Relaxed structures from a DFT study of the etch step (*Ge)(*Si)Ge(OH)2 + H2O(g) → (*Si)Ge(OH)3 + *GeH (H2O breaking the Ge-Ge back bond; once the site has reacted with 1 H2O) on Si0.5Ge0.5(100)-(2×1), with one H on each dimer atom

They can include metastable forms, forms that only their symmetry keeps from distorting, and reference structures, such as a clean host or a free molecule. Many lattices were held, and may come from another functional. Learned potentials proposed many of the starting structures, and made any amorphous part.

A slab (28 Ge, 24 H, 1 O and 28 Si atoms), relaxed in r2SCAN+rVV10 with the first 32 atoms held:
81
Lattice="11.0667 0 0 0 11.0667 0 0 0 25" pbc="T T F"
H 3.598 0.842 6.015
H 9.121 0.841 6.005
H 4.704 1.916 6.021
H 10.257 1.954 6.036
H 0.807 3.582 6.037
H 6.372 3.599 6.016
H 1.93 4.685 6.029
H 7.483 4.721 6.046
H 9.133 6.326 6.044
H 3.584 6.371 6
H 4.724 7.489 6.036
H 10.237 7.505 6.044
H 0.831 9.102 6.049
H 6.342 9.119 6.042
H 1.928 10.234 6.016
H 7.467 10.225 6.018
Ge 2.767 0 6.959
Ge 8.3 0 6.959
Si 0 2.767 6.959
Ge 5.533 2.767 6.959
Ge 2.767 5.533 6.959
Si 8.3 5.533 6.959
Si 0 8.3 6.959
Si 5.533 8.3 6.959
Si 1.383 1.383 8.343
Ge 6.917 1.383 8.343
Si 4.15 4.15 8.343
Ge 9.683 4.15 8.343
Si 1.383 6.917 8.343
Si 6.917 6.917 8.343
Ge 4.15 9.683 8.343
Ge 9.683 9.683 8.343
Si 2.723 2.806 9.673
Si 0.054 5.513 9.705
Ge 5.531 5.536 9.728
Ge 2.752 8.281 9.747
Si 8.257 8.301 9.688
Si 5.547 11.047 9.719
Ge 11.063 0.047 9.766
Ge 8.331 2.744 9.794
Ge 4.115 1.386 10.994
Ge 9.668 6.903 10.993
Si 1.365 4.123 11.132
Si 6.933 4.168 11.072
Si 1.397 9.707 11.067
Si 9.713 1.401 11.239
Ge 4.157 6.92 11.232
Ge 6.904 9.664 11.172
Ge 5.531 2.779 12.378
Si 8.276 5.549 12.367
Ge 11.052 8.334 12.379
Si 2.764 11.058 12.372
Si 0.036 2.768 12.584
Ge 2.723 5.483 12.619
Ge 8.331 11.061 12.644
Si 5.539 8.305 12.65
Si 1.452 1.293 13.832
Si 4.094 9.781 13.844
Ge 6.819 1.435 13.947
Ge 9.625 4.236 13.862
Si 6.984 6.839 13.858
Ge 1.282 6.97 13.939
Si 9.769 9.617 13.927
Ge 4.218 4.077 13.965
Si 4.99 0.452 15.137
Si 6.058 5.084 15.13
Si 10.513 6.048 15.148
Ge 8.792 7.787 15.139
Ge 2.259 8.889 15.107
Si 0.485 10.613 15.079
Ge 3.253 2.176 15.166
Ge 7.768 3.324 15.172
H 5.348 0.036 16.522
H 5.719 5.496 16.522
H 10.855 5.651 16.545
H 0.166 11.004 16.484
H 2.817 2.519 16.608
H 8.184 2.984 16.622
H 8.371 8.156 16.579
O 2.854 8.554 16.779
H 2.147 8.222 17.344

A slab (28 Ge, 26 H, 2 O and 28 Si atoms), relaxed in r2SCAN+rVV10 with the first 32 atoms held:
84
Lattice="11.0667 0 0 0 11.0667 0 0 0 25" pbc="T T F"
H 3.598 0.842 6.015
H 9.121 0.841 6.005
H 4.704 1.916 6.021
H 10.257 1.954 6.036
H 0.807 3.582 6.037
H 6.372 3.599 6.016
H 1.93 4.685 6.029
H 7.483 4.721 6.046
H 9.133 6.326 6.044
H 3.584 6.371 6
H 4.724 7.489 6.036
H 10.237 7.505 6.044
H 0.831 9.102 6.049
H 6.342 9.119 6.042
H 1.928 10.234 6.016
H 7.467 10.225 6.018
Ge 2.767 0 6.959
Ge 8.3 0 6.959
Si 0 2.767 6.959
Ge 5.533 2.767 6.959
Ge 2.767 5.533 6.959
Si 8.3 5.533 6.959
Si 0 8.3 6.959
Si 5.533 8.3 6.959
Si 1.383 1.383 8.343
Ge 6.917 1.383 8.343
Si 4.15 4.15 8.343
Ge 9.683 4.15 8.343
Si 1.383 6.917 8.343
Si 6.917 6.917 8.343
Ge 4.15 9.683 8.343
Ge 9.683 9.683 8.343
Si 2.73 2.792 9.672
Si 0.051 5.528 9.706
Ge 5.534 5.533 9.73
Ge 2.757 8.275 9.748
Si 8.276 8.291 9.682
Si 5.53 11.054 9.72
Ge 11.06 0.05 9.767
Ge 8.331 2.744 9.794
Ge 4.091 1.368 11.035
Ge 9.689 6.924 11.031
Si 1.374 4.125 11.097
Si 6.935 4.166 11.075
Si 1.399 9.705 11.06
Ge 6.909 9.658 11.12
Si 9.714 1.403 11.242
Ge 4.162 6.915 11.237
Ge 5.529 2.776 12.384
Si 8.287 5.547 12.371
Ge 0.02 8.373 12.43
Si 2.723 11.023 12.425
Si 0.06 2.788 12.553
Ge 2.733 5.446 12.604
Si 5.584 8.305 12.614
Ge 8.306 11.038 12.602
Si 1.425 1.319 13.848
Si 4.164 9.778 13.818
Ge 6.832 1.426 13.933
Ge 9.641 4.226 13.85
Si 6.991 6.828 13.86
Ge 1.28 6.919 13.923
Si 9.736 9.642 13.93
Ge 4.229 4.07 13.984
Si 5.004 0.458 15.138
Ge 7.781 3.318 15.147
Si 6.073 5.072 15.138
Ge 8.792 7.787 15.139
Ge 2.887 8.266 15.149
Si 10.911 0.181 15.176
Ge 3.252 2.171 15.176
Si 10.509 6.038 15.158
H 9.889 1.211 15.531
O 3.992 6.996 15.819
H 0.415 10.743 16.447
H 5.362 0.026 16.519
H 2.834 2.508 16.624
H 8.202 2.968 16.593
H 5.86 5.391 16.575
H 10.859 5.648 16.555
H 4.46 7.343 16.589
H 8.363 8.147 16.581
O 2.346 9.164 16.609
H 1.695 8.666 17.116

A slab (28 Ge, 26 H, 2 O and 28 Si atoms), relaxed in r2SCAN+rVV10 with the first 32 atoms held:
84
Lattice="11.0667 0 0 0 11.0667 0 0 0 25" pbc="T T F"
H 3.598 0.842 6.015
H 9.121 0.841 6.005
H 4.704 1.916 6.021
H 10.257 1.954 6.036
H 0.807 3.582 6.037
H 6.372 3.599 6.016
H 1.93 4.685 6.029
H 7.483 4.721 6.046
H 9.133 6.326 6.044
H 3.584 6.371 6
H 4.724 7.489 6.036
H 10.237 7.505 6.044
H 0.831 9.102 6.049
H 6.342 9.119 6.042
H 1.928 10.234 6.016
H 7.467 10.225 6.018
Ge 2.767 0 6.959
Ge 8.3 0 6.959
Si 0 2.767 6.959
Ge 5.533 2.767 6.959
Ge 2.767 5.533 6.959
Si 8.3 5.533 6.959
Si 0 8.3 6.959
Si 5.533 8.3 6.959
Si 1.383 1.383 8.343
Ge 6.917 1.383 8.343
Si 4.15 4.15 8.343
Ge 9.683 4.15 8.343
Si 1.383 6.917 8.343
Si 6.917 6.917 8.343
Ge 4.15 9.683 8.343
Ge 9.683 9.683 8.343
Si 2.73 2.792 9.67
Si 0.048 5.531 9.706
Ge 5.533 5.534 9.731
Ge 2.757 8.276 9.748
Si 8.277 8.291 9.685
Si 5.531 11.052 9.721
Ge 11.059 0.05 9.767
Ge 8.331 2.744 9.793
Ge 4.093 1.37 11.031
Ge 9.691 6.928 11.037
Si 1.37 4.124 11.092
Si 6.938 4.17 11.074
Si 1.397 9.704 11.06
Ge 6.908 9.655 11.126
Si 9.711 1.402 11.241
Ge 4.161 6.917 11.237
Ge 5.534 2.774 12.38
Si 8.284 5.553 12.375
Ge 0.025 8.374 12.44
Si 2.72 11.028 12.419
Si 0.053 2.794 12.549
Ge 2.723 5.449 12.594
Si 5.581 8.302 12.622
Ge 8.31 11.033 12.606
Si 1.419 1.326 13.837
Si 4.156 9.785 13.814
Ge 6.839 1.428 13.932
Ge 9.641 4.234 13.852
Si 6.995 6.835 13.87
Ge 1.284 6.914 13.931
Si 9.741 9.643 13.942
Ge 4.234 4.08 13.968
Si 5.002 0.467 15.127
Ge 7.781 3.319 15.147
Si 6.076 5.075 15.138
Ge 2.893 8.259 15.149
Si 10.921 0.185 15.18
Ge 3.25 2.182 15.158
Si 10.512 6.041 15.167
Ge 8.795 7.789 15.153
H 9.91 1.218 15.555
O 4.202 7.188 15.797
H 0.449 10.739 16.436
H 5.337 0.033 16.517
H 2.834 2.513 16.611
H 8.199 2.966 16.593
H 5.842 5.364 16.578
H 10.861 5.636 16.559
H 3.914 6.786 16.626
H 8.365 8.148 16.592
O 2.09 8.872 16.633
H 2.602 9.577 17.049

A slab (28 Ge, 26 H, 2 O and 28 Si atoms), relaxed in r2SCAN+rVV10 with the first 32 atoms held:
84
Lattice="11.0667 0 0 0 11.0667 0 0 0 25" pbc="T T F"
H 3.598 0.842 6.015
H 9.121 0.841 6.005
H 4.704 1.916 6.021
H 10.257 1.954 6.036
H 0.807 3.582 6.037
H 6.372 3.599 6.016
H 1.93 4.685 6.029
H 7.483 4.721 6.046
H 9.133 6.326 6.044
H 3.584 6.371 6
H 4.724 7.489 6.036
H 10.237 7.505 6.044
H 0.831 9.102 6.049
H 6.342 9.119 6.042
H 1.928 10.234 6.016
H 7.467 10.225 6.018
Ge 2.767 0 6.959
Ge 8.3 0 6.959
Si 0 2.767 6.959
Ge 5.533 2.767 6.959
Ge 2.767 5.533 6.959
Si 8.3 5.533 6.959
Si 0 8.3 6.959
Si 5.533 8.3 6.959
Si 1.383 1.383 8.343
Ge 6.917 1.383 8.343
Si 4.15 4.15 8.343
Ge 9.683 4.15 8.343
Si 1.383 6.917 8.343
Si 6.917 6.917 8.343
Ge 4.15 9.683 8.343
Ge 9.683 9.683 8.343
Si 2.73 2.793 9.672
Si 0.05 5.529 9.706
Ge 5.532 5.535 9.731
Ge 2.759 8.274 9.748
Si 8.277 8.29 9.685
Si 5.532 11.052 9.72
Ge 11.061 0.049 9.766
Ge 8.329 2.746 9.792
Ge 4.096 1.371 11.031
Ge 9.69 6.923 11.034
Si 1.376 4.129 11.098
Si 6.936 4.169 11.075
Si 1.399 9.703 11.059
Ge 6.906 9.654 11.126
Si 9.713 1.404 11.237
Ge 4.161 6.917 11.242
Ge 5.532 2.777 12.384
Si 8.284 5.551 12.376
Ge 0.029 8.365 12.434
Si 2.729 11.022 12.416
Si 0.053 2.796 12.547
Ge 2.726 5.456 12.61
Si 5.579 8.303 12.627
Ge 8.303 11.044 12.599
Si 1.436 1.334 13.826
Si 4.152 9.782 13.827
Ge 6.835 1.429 13.935
Ge 9.643 4.234 13.853
Si 6.991 6.829 13.871
Ge 1.287 6.93 13.946
Si 9.728 9.632 13.919
Ge 4.235 4.078 13.981
Si 10.948 0.152 15.14
Si 5.007 0.46 15.137
Ge 7.786 3.316 15.149
Si 6.078 5.071 15.148
Ge 8.793 7.785 15.149
Ge 3.258 2.176 15.168
Si 10.515 6.041 15.164
Ge 2.907 8.255 15.198
H 9.974 1.149 15.672
O 4.157 7.092 15.774
H 0.528 10.649 16.358
H 5.356 0.033 16.522
H 2.824 2.507 16.614
H 8.21 2.958 16.593
H 5.86 5.364 16.589
H 10.856 5.64 16.559
H 8.368 8.158 16.586
H 4.1 7.035 16.736
O 2.395 8.833 16.812
H 1.655 9.454 16.78

A slab (28 Ge, 28 H, 3 O and 28 Si atoms), relaxed in r2SCAN+rVV10 with the first 32 atoms held:
87
Lattice="11.0667 0 0 0 11.0667 0 0 0 25" pbc="T T F"
H 3.598 0.842 6.015
H 9.121 0.841 6.005
H 4.704 1.916 6.021
H 10.257 1.954 6.036
H 0.807 3.582 6.037
H 6.372 3.599 6.016
H 1.93 4.685 6.029
H 7.483 4.721 6.046
H 9.133 6.326 6.044
H 3.584 6.371 6
H 4.724 7.489 6.036
H 10.237 7.505 6.044
H 0.831 9.102 6.049
H 6.342 9.119 6.042
H 1.928 10.234 6.016
H 7.467 10.225 6.018
Ge 2.767 0 6.959
Ge 8.3 0 6.959
Si 0 2.767 6.959
Ge 5.533 2.767 6.959
Ge 2.767 5.533 6.959
Si 8.3 5.533 6.959
Si 0 8.3 6.959
Si 5.533 8.3 6.959
Si 1.383 1.383 8.343
Ge 6.917 1.383 8.343
Si 4.15 4.15 8.343
Ge 9.683 4.15 8.343
Si 1.383 6.917 8.343
Si 6.917 6.917 8.343
Ge 4.15 9.683 8.343
Ge 9.683 9.683 8.343
Si 2.727 2.798 9.672
Si 0.05 5.529 9.709
Ge 5.529 5.534 9.729
Ge 2.756 8.273 9.748
Si 8.279 8.289 9.684
Si 5.529 11.055 9.719
Ge 11.06 0.05 9.765
Ge 8.328 2.747 9.792
Ge 4.093 1.377 11.028
Ge 9.693 6.925 11.039
Si 1.375 4.133 11.106
Si 6.932 4.169 11.074
Si 1.394 9.701 11.057
Ge 6.905 9.654 11.117
Si 9.717 1.409 11.237
Ge 4.15 6.905 11.24
Ge 5.524 2.785 12.387
Si 8.285 5.547 12.373
Ge 0.036 8.362 12.446
Si 2.72 11.032 12.404
Si 0.054 2.8 12.557
Ge 2.72 5.454 12.634
Si 5.573 8.294 12.605
Ge 8.303 11.045 12.586
Si 1.431 1.327 13.836
Si 4.156 9.784 13.786
Ge 6.839 1.43 13.922
Ge 9.647 4.247 13.863
Si 6.98 6.826 13.855
Si 9.717 9.632 13.911
Ge 4.219 4.063 14.003
Ge 1.28 6.925 13.979
Si 10.899 0.181 15.132
Si 5.023 0.435 15.112
Ge 7.791 3.311 15.148
Si 6.082 5.061 15.138
Ge 8.774 7.789 15.135
Ge 3.271 2.138 15.175
Si 10.499 6.053 15.196
Ge 2.869 8.336 15.186
H 9.906 1.203 15.572
O 4.094 7.183 15.882
H 3.097 5.806 16.437
H 0.402 10.733 16.413
O 2.392 5.13 16.487
H 5.376 11.05 16.489
H 2.857 2.378 16.645
H 8.197 2.961 16.599
H 5.847 5.393 16.571
H 10.769 5.665 16.603
H 4.518 7.606 16.641
H 8.328 8.176 16.564
H 1.672 9.697 16.683
O 2.38 9.044 16.755
H 2.669 4.517 17.174

A slab (28 Ge, 28 H, 3 O and 28 Si atoms), relaxed in r2SCAN+rVV10 with the first 32 atoms held:
87
Lattice="11.0667 0 0 0 11.0667 0 0 0 25" pbc="T T F"
H 3.598 0.842 6.015
H 9.121 0.841 6.005
H 4.704 1.916 6.021
H 10.257 1.954 6.036
H 0.807 3.582 6.037
H 6.372 3.599 6.016
H 1.93 4.685 6.029
H 7.483 4.721 6.046
H 9.133 6.326 6.044
H 3.584 6.371 6
H 4.724 7.489 6.036
H 10.237 7.505 6.044
H 0.831 9.102 6.049
H 6.342 9.119 6.042
H 1.928 10.234 6.016
H 7.467 10.225 6.018
Ge 2.767 0 6.959
Ge 8.3 0 6.959
Si 0 2.767 6.959
Ge 5.533 2.767 6.959
Ge 2.767 5.533 6.959
Si 8.3 5.533 6.959
Si 0 8.3 6.959
Si 5.533 8.3 6.959
Si 1.383 1.383 8.343
Ge 6.917 1.383 8.343
Si 4.15 4.15 8.343
Ge 9.683 4.15 8.343
Si 1.383 6.917 8.343
Si 6.917 6.917 8.343
Ge 4.15 9.683 8.343
Ge 9.683 9.683 8.343
Si 2.733 2.78 9.695
Si 0.053 5.52 9.704
Ge 5.529 5.544 9.724
Ge 2.757 8.28 9.75
Si 8.262 8.297 9.668
Si 5.529 11.051 9.724
Ge 0.004 0.053 9.765
Ge 8.33 2.747 9.791
Ge 9.648 6.901 10.987
Ge 4.082 1.323 11.073
Si 1.391 4.145 11.119
Si 6.926 4.17 11.061
Si 1.386 9.691 11.068
Ge 6.917 9.667 11.123
Si 9.727 1.414 11.232
Ge 4.174 6.937 11.24
Ge 5.517 2.79 12.366
Si 8.275 5.542 12.369
Ge 11.017 8.348 12.361
Si 2.707 10.958 12.495
Si 0.065 2.795 12.558
Ge 2.739 5.505 12.625
Si 5.609 8.311 12.628
Ge 8.316 11.062 12.591
Ge 9.669 4.26 13.849
Si 1.429 1.325 13.859
Ge 6.874 1.487 13.899
Si 7.009 6.838 13.874
Ge 1.225 6.964 13.871
Si 9.721 9.629 13.896
Si 4.233 9.766 13.899
Ge 4.236 4.102 13.967
H 1.925 8.105 14.629
Si 5.064 0.542 15.101
Ge 7.828 3.336 15.146
Si 6.103 5.063 15.127
Si 11.04 0.022 15.167
Ge 3.267 2.203 15.16
Si 10.527 6.07 15.159
Ge 8.797 7.796 15.154
O 3.495 6.737 15.851
Ge 3.892 8.485 15.903
H 10.147 0.916 15.962
H 0.757 10.305 16.166
H 5.417 0.166 16.502
H 10.902 5.661 16.542
H 2.862 2.524 16.616
H 8.221 2.96 16.593
H 5.83 5.4 16.553
H 3.992 6.318 16.568
H 8.391 8.168 16.592
O 5.537 8.336 16.599
H 2.148 9.619 16.95
H 5.793 9.142 17.062
O 3.004 9.27 17.229

A slab (28 Ge, 28 H, 3 O and 28 Si atoms), relaxed in r2SCAN+rVV10 with the first 32 atoms held:
87
Lattice="11.0667 0 0 0 11.0667 0 0 0 25" pbc="T T F"
H 3.598 0.842 6.015
H 9.121 0.841 6.005
H 4.704 1.916 6.021
H 10.257 1.954 6.036
H 0.807 3.582 6.037
H 6.372 3.599 6.016
H 1.93 4.685 6.029
H 7.483 4.721 6.046
H 9.133 6.326 6.044
H 3.584 6.371 6
H 4.724 7.489 6.036
H 10.237 7.505 6.044
H 0.831 9.102 6.049
H 6.342 9.119 6.042
H 1.928 10.234 6.016
H 7.467 10.225 6.018
Ge 2.767 0 6.959
Ge 8.3 0 6.959
Si 0 2.767 6.959
Ge 5.533 2.767 6.959
Ge 2.767 5.533 6.959
Si 8.3 5.533 6.959
Si 0 8.3 6.959
Si 5.533 8.3 6.959
Si 1.383 1.383 8.343
Ge 6.917 1.383 8.343
Si 4.15 4.15 8.343
Ge 9.683 4.15 8.343
Si 1.383 6.917 8.343
Si 6.917 6.917 8.343
Ge 4.15 9.683 8.343
Ge 9.683 9.683 8.343
Si 2.73 2.792 9.672
Si 0.049 5.529 9.705
Ge 5.532 5.536 9.732
Ge 2.758 8.275 9.749
Si 8.275 8.291 9.685
Si 5.532 11.052 9.72
Ge 11.06 0.05 9.766
Ge 8.328 2.746 9.792
Ge 4.095 1.369 11.032
Ge 9.688 6.923 11.032
Si 1.375 4.13 11.096
Si 6.936 4.17 11.076
Si 1.398 9.704 11.06
Ge 6.904 9.655 11.129
Si 9.712 1.405 11.237
Ge 4.161 6.919 11.242
Ge 5.529 2.779 12.383
Si 8.283 5.553 12.377
Ge 0.025 8.366 12.431
Si 2.727 11.023 12.42
Si 0.052 2.798 12.546
Ge 2.724 5.457 12.606
Si 5.577 8.306 12.633
Ge 8.303 11.045 12.6
Si 1.435 1.339 13.827
Si 4.154 9.791 13.835
Ge 6.833 1.433 13.933
Ge 9.638 4.231 13.854
Si 6.99 6.83 13.874
Ge 1.291 6.934 13.938
Si 9.728 9.633 13.92
Ge 4.235 4.085 13.977
Si 10.947 0.156 15.139
Si 5.006 0.471 15.143
Ge 3.255 2.187 15.17
Ge 7.778 3.32 15.152
Si 6.072 5.08 15.153
Si 10.516 6.045 15.153
Ge 8.792 7.788 15.151
Ge 2.924 8.244 15.186
H 9.972 1.151 15.674
O 4.193 7.116 15.742
H 0.53 10.659 16.359
H 5.357 0.045 16.526
H 3.839 6.634 16.522
H 2.819 2.52 16.616
H 8.207 2.954 16.592
H 5.844 5.366 16.592
H 10.857 5.645 16.553
H 8.374 8.159 16.59
H 1.589 9.427 16.734
O 2.314 8.791 16.802
H 1.975 5.683 17.825
H 2.346 7.179 17.816
O 2.719 6.284 17.925

A slab (28 Ge, 28 H, 3 O and 28 Si atoms), relaxed in r2SCAN+rVV10 with the first 32 atoms held:
87
Lattice="11.0667 0 0 0 11.0667 0 0 0 25" pbc="T T F"
H 3.598 0.842 6.015
H 9.121 0.841 6.005
H 4.704 1.916 6.021
H 10.257 1.954 6.036
H 0.807 3.582 6.037
H 6.372 3.599 6.016
H 1.93 4.685 6.029
H 7.483 4.721 6.046
H 9.133 6.326 6.044
H 3.584 6.371 6
H 4.724 7.489 6.036
H 10.237 7.505 6.044
H 0.831 9.102 6.049
H 6.342 9.119 6.042
H 1.928 10.234 6.016
H 7.467 10.225 6.018
Ge 2.767 0 6.959
Ge 8.3 0 6.959
Si 0 2.767 6.959
Ge 5.533 2.767 6.959
Ge 2.767 5.533 6.959
Si 8.3 5.533 6.959
Si 0 8.3 6.959
Si 5.533 8.3 6.959
Si 1.383 1.383 8.343
Ge 6.917 1.383 8.343
Si 4.15 4.15 8.343
Ge 9.683 4.15 8.343
Si 1.383 6.917 8.343
Si 6.917 6.917 8.343
Ge 4.15 9.683 8.343
Ge 9.683 9.683 8.343
Si 2.73 2.792 9.67
Si 0.049 5.53 9.706
Ge 5.532 5.535 9.731
Ge 2.757 8.276 9.749
Si 8.275 8.292 9.685
Si 5.531 11.053 9.721
Ge 11.059 0.05 9.767
Ge 8.329 2.746 9.792
Ge 4.094 1.37 11.031
Ge 9.689 6.925 11.034
Si 1.372 4.126 11.093
Si 6.937 4.17 11.075
Si 1.397 9.704 11.06
Ge 6.906 9.657 11.128
Si 9.71 1.403 11.239
Ge 4.161 6.919 11.24
Ge 5.531 2.777 12.382
Si 8.283 5.554 12.376
Ge 0.021 8.372 12.436
Si 2.719 11.03 12.418
Si 0.052 2.795 12.546
Ge 2.725 5.45 12.598
Si 5.58 8.305 12.628
Ge 8.309 11.037 12.606
Si 1.42 1.33 13.833
Si 4.154 9.795 13.82
Ge 6.839 1.432 13.934
Ge 9.638 4.23 13.851
Si 6.993 6.834 13.872
Ge 1.284 6.92 13.926
Si 9.74 9.644 13.938
Ge 4.237 4.085 13.974
Si 5.001 0.475 15.133
Si 6.074 5.083 15.149
Ge 2.916 8.236 15.136
Si 10.946 0.164 15.179
Ge 3.247 2.189 15.16
Ge 7.778 3.323 15.153
Si 10.509 6.045 15.152
Ge 8.793 7.793 15.151
H 9.95 1.184 15.624
O 4.215 7.147 15.733
H 0.519 10.675 16.395
H 5.336 0.039 16.522
H 3.829 6.614 16.46
H 2.825 2.518 16.612
H 8.206 2.96 16.594
H 5.843 5.37 16.588
H 10.847 5.639 16.551
H 8.372 8.149 16.593
O 2.122 8.792 16.676
H 2.644 9.472 17.119
H 2.17 7.115 17.64
H 1.837 5.61 17.67
O 2.562 6.233 17.777

A slab (28 Ge, 28 H, 3 O and 28 Si atoms), relaxed in r2SCAN+rVV10 with the first 32 atoms held:
87
Lattice="11.0667 0 0 0 11.0667 0 0 0 25" pbc="T T F"
H 3.598 0.842 6.015
H 9.121 0.841 6.005
H 4.704 1.916 6.021
H 10.257 1.954 6.036
H 0.807 3.582 6.037
H 6.372 3.599 6.016
H 1.93 4.685 6.029
H 7.483 4.721 6.046
H 9.133 6.326 6.044
H 3.584 6.371 6
H 4.724 7.489 6.036
H 10.237 7.505 6.044
H 0.831 9.102 6.049
H 6.342 9.119 6.042
H 1.928 10.234 6.016
H 7.467 10.225 6.018
Ge 2.767 0 6.959
Ge 8.3 0 6.959
Si 0 2.767 6.959
Ge 5.533 2.767 6.959
Ge 2.767 5.533 6.959
Si 8.3 5.533 6.959
Si 0 8.3 6.959
Si 5.533 8.3 6.959
Si 1.383 1.383 8.343
Ge 6.917 1.383 8.343
Si 4.15 4.15 8.343
Ge 9.683 4.15 8.343
Si 1.383 6.917 8.343
Si 6.917 6.917 8.343
Ge 4.15 9.683 8.343
Ge 9.683 9.683 8.343
Si 2.73 2.793 9.671
Si 0.049 5.529 9.705
Ge 5.53 5.537 9.731
Ge 2.757 8.276 9.748
Si 8.276 8.291 9.686
Si 5.531 11.052 9.72
Ge 11.061 0.049 9.767
Ge 8.328 2.747 9.791
Ge 4.092 1.367 11.031
Ge 9.691 6.924 11.032
Si 1.375 4.13 11.094
Si 6.935 4.171 11.073
Si 1.396 9.702 11.062
Ge 6.901 9.652 11.128
Si 9.711 1.405 11.235
Ge 4.159 6.92 11.242
Ge 5.528 2.777 12.379
Si 8.282 5.555 12.371
Ge 0.031 8.36 12.439
Si 2.725 11.023 12.421
Si 0.049 2.801 12.543
Ge 2.717 5.462 12.606
Si 5.57 8.308 12.633
Ge 8.303 11.043 12.596
Si 1.426 1.337 13.823
Ge 9.64 4.239 13.849
Si 4.143 9.785 13.84
Ge 6.834 1.431 13.928
Si 6.989 6.835 13.865
Si 9.728 9.633 13.917
Ge 4.236 4.091 13.969
Ge 1.295 6.932 13.957
Si 10.942 0.156 15.142
Si 5.01 0.463 15.138
Ge 3.262 2.181 15.149
Ge 7.785 3.316 15.143
Si 6.085 5.076 15.139
Ge 8.787 7.789 15.146
Si 10.508 6.049 15.159
Ge 2.919 8.248 15.211
H 9.965 1.152 15.67
O 4.244 7.173 15.738
H 3.86 6.505 16.338
H 0.531 10.665 16.361
H 5.353 0.051 16.528
H 2.828 2.494 16.611
H 8.207 2.956 16.588
H 5.848 5.367 16.578
H 10.812 5.646 16.562
H 8.362 8.161 16.583
H 1.535 9.345 16.743
O 2.302 8.763 16.816
O 2.646 5.382 17.077
H 2.647 4.428 17.22
H 2.084 5.765 17.758

A slab (28 Ge, 28 H, 3 O and 28 Si atoms), relaxed in r2SCAN+rVV10 with the first 32 atoms held:
87
Lattice="11.0667 0 0 0 11.0667 0 0 0 25" pbc="T T F"
H 3.598 0.842 6.015
H 9.121 0.841 6.005
H 4.704 1.916 6.021
H 10.257 1.954 6.036
H 0.807 3.582 6.037
H 6.372 3.599 6.016
H 1.93 4.685 6.029
H 7.483 4.721 6.046
H 9.133 6.326 6.044
H 3.584 6.371 6
H 4.724 7.489 6.036
H 10.237 7.505 6.044
H 0.831 9.102 6.049
H 6.342 9.119 6.042
H 1.928 10.234 6.016
H 7.467 10.225 6.018
Ge 2.767 0 6.959
Ge 8.3 0 6.959
Si 0 2.767 6.959
Ge 5.533 2.767 6.959
Ge 2.767 5.533 6.959
Si 8.3 5.533 6.959
Si 0 8.3 6.959
Si 5.533 8.3 6.959
Si 1.383 1.383 8.343
Ge 6.917 1.383 8.343
Si 4.15 4.15 8.343
Ge 9.683 4.15 8.343
Si 1.383 6.917 8.343
Si 6.917 6.917 8.343
Ge 4.15 9.683 8.343
Ge 9.683 9.683 8.343
Si 2.728 2.798 9.672
Si 0.05 5.53 9.708
Ge 5.532 5.532 9.73
Ge 2.756 8.273 9.748
Si 8.28 8.29 9.685
Si 5.53 11.054 9.719
Ge 11.06 0.048 9.766
Ge 8.329 2.746 9.791
Ge 4.094 1.376 11.027
Ge 9.695 6.926 11.039
Si 1.375 4.133 11.104
Si 6.934 4.167 11.073
Si 1.396 9.7 11.06
Ge 6.905 9.655 11.12
Si 9.716 1.407 11.236
Ge 4.154 6.908 11.239
Ge 5.525 2.783 12.385
Si 8.284 5.549 12.37
Ge 0.039 8.36 12.449
Si 2.72 11.033 12.407
Si 0.056 2.798 12.553
Ge 2.726 5.45 12.628
Si 5.572 8.297 12.61
Ge 8.305 11.044 12.589
Si 1.438 1.333 13.836
Si 4.156 9.79 13.794
Ge 6.836 1.426 13.921
Ge 9.643 4.24 13.855
Si 6.98 6.825 13.854
Si 9.723 9.635 13.914
Ge 4.224 4.059 13.999
Ge 1.289 6.917 13.979
Si 10.913 0.179 15.133
Si 5.013 0.45 15.118
Ge 7.788 3.309 15.144
Si 6.082 5.06 15.139
Ge 8.772 7.793 15.132
Ge 3.261 2.157 15.192
Si 10.492 6.052 15.179
Ge 2.875 8.326 15.188
H 9.923 1.196 15.594
O 4.106 7.169 15.87
H 0.43 10.717 16.402
H 3.119 5.808 16.47
H 5.375 11.061 16.492
H 2.846 2.419 16.649
H 8.201 2.955 16.592
O 2.457 5.096 16.579
H 5.857 5.388 16.572
H 10.753 5.664 16.592
H 4.576 7.6 16.596
H 8.332 8.167 16.567
H 1.712 9.699 16.695
O 2.363 8.988 16.771
H 1.926 5.365 17.335
